DFT results

1. hydroxylated α-Al₂O₃(0001) (15.3 bridging OH/nm²), Al atom (bonded to 3 C, and to O of the surface) of intact adsorbed AlEt3, coverage = 0.73/nm2: r2SCAN ΔSCF on r2SCAN+rVV10 geometries (remark: not checked against measurements) ΔBE(Al 2p3/2) relative to Al bound to 3 C in TEAl vapor -2.27 eV, initial-state part of the Al 2p3/2 shift (relative to Al bonded to 3 C in gaseous AlEt3) -1.24 eV, final-state (screening) part of the Al 2p3/2 shift (relative to Al bonded to 3 C in gaseous AlEt3) -1.03 eV
2. adsorbate-free Si(001)-(2×1), reaction SiH2I2(g) → SiH2I* + I* (dissociative adsorption; the two halves go to neighbouring atoms of two dimers in one row) at whichever two nearby dimer atoms give the lowest path (bare Si and bare Si), in-plane supercell area 2.36 nm²: transition-state theory on rev-vdW-DF2//r2SCAN+rVV10 (remark: r2SCAN+rVV10 missed its lab check on barriers; a lower path may exist; a state with two lone dangling bonds may have a lower, spin-polarized form) log10 of the gas-surface reaction rate in s⁻¹ per free site at a reactant gas pressure of 1 Torr and 400 °C 4.4, log10 of the gas-surface reaction rate in s⁻¹ per free site at a reactant gas pressure of 1 Torr and 600 °C 3.5, log10 of the gas-surface reaction rate in s⁻¹ per free site at a reactant gas pressure of 1 Torr and 800 °C 3.0, log10 of the gas-surface reaction rate in s⁻¹ per free site at a reactant gas pressure of 1 Torr and 1000 °C 2.7, log10 of the rate coefficient in s⁻¹ for crossing the barrier out of the adsorbed state at 400 °C 11.3, log10 of the rate coefficient in s⁻¹ for crossing the barrier out of the adsorbed state at 600 °C 11.5
3. isolated Cu⁰–Ba⁰ atom pair, lowest-energy electronic solution found, vs. two non-interacting atoms: scalar-relativistic PBE0 (remark: not checked against measurements) energy relative to the separated atoms at R = 0.3 Å 9638.1 eV, energy relative to the separated atoms at R = 0.35 Å 6485.2 eV, energy relative to the separated atoms at R = 0.4 Å 4545.7 eV, energy relative to the separated atoms at R = 0.45 Å 3193.3 eV, energy relative to the separated atoms at R = 0.5 Å 2283.3 eV, energy relative to the separated atoms at R = 0.6 Å 1258.9 eV
4. NHNH on the (111) surface of nickel: rev-vdW-DF2 (remark: this method missed its lab check) adsorption energy, with more negative values meaning stronger binding -1.95 eV, formation energy relative to NH₃(g) and H₂(g) 1.30 eV
5. bare W(110) slab, (cyclopentadienyl)tris(dimethylamido)hafnium adsorbed on a full inhibitor layer of methanethiol (bound by MeSH → CH3S* + ½ H2; 8.1 per nm²), less one molecule per cell,, in-plane cell area 1.48 nm²: transition-state theory on optB88-vdW//r2SCAN+rVV10 (remark: not checked against measurements; the reference layer relaxed to a lower form; with estimated vibrations) log10(k_des/s⁻¹) for molecular desorption at 150 °C 10.0, log10(k_des/s⁻¹) for molecular desorption at 250 °C 11.8, log10(k_des/s⁻¹) for molecular desorption at 350 °C 13.0
6. bare Mo(110), reaction [C6H5N]H* + ZnEt2 → [C6H5N]ZnEt* + C2H6 (ZnEt2 = diethylzinc) at a full inhibitor layer of aniline (bound by aniline → C6H6N* + ½ H2; 2.6 per nm²), 1.54 nm² cell: rev-vdW-DF2//r2SCAN+rVV10 (remark: not checked against measurements) apparent activation energy relative to the separated reactants 1.01 eV
7. 3C-SiC (F-43m) with In on 3.7% of the C sites (1.8×10²¹ cm⁻³), periodic array of neutral dopants, at the undoped r2SCAN lattice, no spin-orbit coupling: HSE06 on r2SCAN geometries (remark: not checked against measurements) calculated mean energy of the lowest majority-spin impurity band in the gap (above the valence band edge) 1.15 eV, calculated bottom of the lowest majority-spin impurity band in the gap (above the valence band edge) 0.91 eV, calculated top of the lowest majority-spin impurity band in the gap (above the valence band edge) 2.50 eV, electron filling of the lowest-lying majority-spin impurity band within the bandgap 89 %, share on In of the lowest majority-spin impurity band in the gap 36 %, share on In's neighbors of the lowest majority-spin impurity band in the gap 31 %
8. Ge, complex formed by tin on a lattice site and nitrogen on a lattice site (Sn_{Ge}–N_{Ge}), at the measured lattice, charge +1, atom: Sn with 1 N at 2.29 Å and 3 Ge at 2.63 to 2.64 Å, part of the defect: r2SCAN ΔSCF (remark: such values missed their lab check, which had only other elements; one k-point can split like atoms by about 0.3 eV; less sure, as charge may have moved towards the hole) Sn 3d core-level shift with respect to Sn_Ge in the 0 charge state 0.78 eV, final-state contribution to the Sn 3d core-level shift relative to Sn on the Ge site in charge state 0 0.03 eV